DFT results

Compound & Space group & System & Method & Remark & Result \\
\hline
the reaction Al(N(CH3)2)3Br* → Al(N(CH3)2)3* + Br* on Al-terminated Al3Ti(110) & - & - & optB88-vdW//rev-vdW-DF2 & the same calculation in rev-vdW-DF2 missed its lab check & reaction barrier measured from the adsorbed reactant 0.77 eV \\
CoSi$_2$ & #225 & freestanding 3.07-nm-thick (111)-oriented thin film, 30 atomic layers, both faces Si-terminated and cut 0.77 Å above the next Co layer, with 8.2 H atoms/nm² adsorbed in an ordered layer on the top face, 300 K, current along [10-1], by projection on atomic spheres & r²SCAN & - & fraction of the ballistic conductance carried by the adsorbed H atoms 0.1 %; relative contribution of atomic layer 1 from the top (silicon) to the ballistic conductance 0.8 %; relative contribution of atomic layer 2 from the top (cobalt) to the ballistic conductance 4.2 %; relative contribution of atomic layer 3 from the top (silicon) to the ballistic conductance 0.6 %; relative contribution of atomic layer 4 from the top (silicon) to the ballistic conductance 0.7 %; relative contribution of atomic layer 5 from the top (cobalt) to the ballistic conductance 5.9 % \\
ε-HfH$_2$ & #139 & r2SCAN structure & r²SCAN + SOC + Boltzmann transport with a constant mean free path & the same calculation in r2SCAN missed its lab check & ordinary low-field Hall coefficient R$_H$ for B ∥ a at 295 K (negative for electrons) -1.29 ×10⁻¹⁰ m³/C; low-field ordinary R$_H$ (295 K, H ∥ c) -11.7 ×10⁻¹⁰ m³/C; direction-averaged ordinary low-field Hall coefficient R$_H$ at 295 K (negative for electrons) -4.77 ×10⁻¹⁰ m³/C \\
titanium-doped wurtzite Al$_{0.67}$Sc$_{0.33}$N (12.5% of the cation sites) with 4.17% compensating cation vacancies & - & stress-free, one quasi-random Al24Sc16Ti6N48 cell, lowest unconstrained path found for polarization reversal in 48 formula units & HSE06 on r²SCAN+rVV10 geometries & not checked against measurements; the saddle is unconfirmed & polarization switching barrier 10.7 meV per formula unit \\
Hf$_{0.5}$Zr$_{0.5}$O$_2$ in the polar orthorhombic Pca2_1 structure with Y replacing 3.12% and Sc replacing 3.12% of the cations, charge-balanced by vacancies on 1.56% of the O sites & - & stress-free, one quasi-random Hf15Zr15YScO63 cell, uniform polarization reversal with oxygen crossing the cation planes, through Pbcm & PBEsol & the same calculation in r2SCAN+rVV10 missed its lab check; real films switch at far lower fields & intrinsic switching field from the maximum slope of the energy path, forward 17.2 MV/cm; intrinsic E$_c$ from the steepest slope of the path (backward) 16.7 MV/cm \\
CH$_3$ on Al/Sc-terminated Al$_3$Sc(111) in the presence of preadsorbed carbon (9.5 × 10¹⁴ atoms/cm²) & - & 1.16 nm² cell & rev-vdW-DF2 & this method missed its lab check on clean surfaces; the surface itself rearranges; the layer rearranges into a lower form than its reference; an adsorbed state may be short-lived; may include a further rebuilding of the surface & adsorption energy E$_{ads}$ (negative = bound) -2.21 eV; shift in adsorption energy vs. the clean surface (positive if weaker) -0.04 eV \\
gas-phase reaction MoF3Cl2 → MoF2Cl2 + F & - & - & PBE0-D3(BJ) & - & initial-state Mo-F bond length for the ligand that is lost 1.871 Å; overall Wiberg-Mayer bond order between the leaving ligand and the rest of the complex 0.72; relaxed stretching force constant of the bond being broken 403 N/m; QTAIM charge of the leaving ligand in the reactant -0.61 e; electronic dissociation energy to frozen fragments 407 kJ mol⁻¹ \\
amorphous SiO2 with 4.1 OH per nm² & - & reaction O-H* + Si2H6 → O-SiH3* + SiH4 (first ligand exchange), 1.45 nm² cell & transition-state theory on ωB97M-V//r²SCAN+rVV10 & r2SCAN+rVV10 missed its lab check on barriers; one patch of a glass that a learned potential made & decadic logarithm of the rate per available site in 1/s, from the gas phase over the barrier, at 1 Torr and 100 °C -17.7; decadic logarithm of the rate per available site in 1/s, from the gas phase over the barrier, at 1 Torr and 200 °C -13.7; decadic logarithm of the rate per available site in 1/s, from the gas phase over the barrier, at 1 Torr and 300 °C -11.0; decadic logarithm of the rate per available site in 1/s, from the gas phase over the barrier, at 1 Torr and 400 °C -9.1; lg(k/s⁻¹), adsorbed state → TS, at 100 °C -14.1; lg(k/s⁻¹), adsorbed state → TS, at 200 °C -8.7 \\
Al$_{0.67}$Sc$_{0.33}$N (wurtzite), Y content 16.7% of cation sites & - & (0001) film at +1% biaxial strain, one quasi-random Al24Sc16Y8N48 cell, single domain & r²SCAN+rVV10 & not checked against measurements & elastic stiffness constant C$_{11}$ 251 GPa; elastic stiffness constant C$_{12}$ 147 GPa; elastic stiffness constant C$_{13}$ 127 GPa; elastic stiffness constant C$_{33}$ 156 GPa; elastic stiffness constant C$_{44}$ 103 GPa \\
bixbyite In$_2$O$_3$ & - & Al on the In site, S6-symmetric In site, charge +2 & PBEsol & rough, as an atom is too loosely held to be harmonic & spring constant for stretching between aluminum and the closest oxygen atom 7.7 eV/Å²; Al–O stretching force constant for the 2nd nearest O atom 6.8 eV/Å²; Al–O stretching force constant for the 3rd nearest O atom 8.0 eV/Å²; Al–O stretching force constant for the 4th nearest O atom 0.9 eV/Å²; Al–O stretching force constant for the 5th nearest O atom 0.2 eV/Å²; Al–O stretching force constant for the 6th nearest O atom 0.7 eV/Å² \\
m-ZrO$_2$ (space group P21/c) with substitutional Y at 6.25% and Ti at 3.12% of cation sites plus charge-compensating vacancies at 1.56% of O sites & - & stress-free, one quasi-random Zr29Y2TiO63 cell & r²SCAN+rVV10 & not checked against measurements & orientationally averaged ε$_∞$ 4.83 \\
4H-SiC & - & vanadium on the Si site, 4H polytype, quasi-cubic (k) Si site, charge +1, no free-carrier scattering, 1e20 defects/cm³ & r²SCAN + T-matrix and Boltzmann transport & this method missed its lab check on dopants that give free carriers; the defect's scattering is probably a little low & mean defect scattering rate of 2 THz phonons 0.18 ns⁻¹; mean defect scattering rate of 3 THz phonons 0.97 ns⁻¹; mean defect scattering rate of 4 THz phonons 3.6 ns⁻¹; mean defect scattering rate of 6 THz phonons 56 ns⁻¹; mean defect scattering rate of 8 THz phonons 130 ns⁻¹; mean defect scattering rate of 12 THz phonons 62 ns⁻¹ \\
gas-phase reaction SiPh(OMe)3 + H2O → SiPh(OH)(OMe)2 + MeOH & - & - & transition-state theory on r²SCAN-D4//PBE0-D3(BJ) & not checked against measurements; the barrier from the reactants' complex may be much higher & log10 of the pseudo-first-order rate constant in s⁻¹ at 100 Pa of co-reactant and 200 °C -8.3; log10 of the pseudo-first-order rate constant in s⁻¹ at 100 Pa of co-reactant and 300 °C -6.6; log10 of the pseudo-first-order rate constant in s⁻¹ at 100 Pa of co-reactant and 400 °C -5.4 \\
(La, Al) co-doped Ruddlesden-Popper Sr$_3$Ti$_2$O$_7$ (1 La on Sr sites and 1 Al on Ti sites per 2 formula units) & - & lowest arrangement found, stress-free, space group Pm, the ideal Ruddlesden-Popper cell's axes a ≤ b & PBEsol & the same calculation in PBEsol on the r2SCAN+rVV10 structure missed its lab check & a-axis high-frequency permittivity ε$_∞$ 5.18; clamped-ion permittivity along the b axis 5.18; clamped-ion dielectric constant in the c direction 5.08 \\
Ru (0001), bare & - & tetrakis(ethylmethylamido)hafnium adsorbed on a full inhibitor layer of aniline (bound by aniline → C6H6N* + ½ H2; 1.9 per nm²), less one molecule per cell,, 1.57 nm² cell & transition-state theory on rev-vdW-DF2//r²SCAN+rVV10 & not checked against measurements; with estimated vibrations & Arrhenius parameter E$_a$ of molecular desorption at 250 °C 2.45 eV; common logarithm of k$_{des}$ in s⁻¹ for the molecularly adsorbed species leaving intact at 150 °C -5.4; common logarithm of k$_{des}$ in s⁻¹ for the molecularly adsorbed species leaving intact at 250 °C 0.2; common logarithm of k$_{des}$ in s⁻¹ for the molecularly adsorbed species leaving intact at 350 °C 4.0 \\
van der Waals stack of two oppositely oriented SnS$_2$ monolayers in the AbC AcB arrangement & - & under a vertical pressure of 1 GPa, sites lettered from the bottom, anions in capitals & r²SCAN+rVV10 & not checked against measurements & VBM vs. upper vacuum level (at 0.32 of Γ→M) -7.078 eV; VBM weight on layer 1 from the bottom 56 %; VBM weight on layer 2 from the bottom 44 %; energy of the conduction band bottom at M with the top-side vacuum level set to zero -5.251 eV; share of the CBM partial charge density in layer 1 from the bottom 36 %; share of the CBM partial charge density in layer 2 from the bottom 64 % \\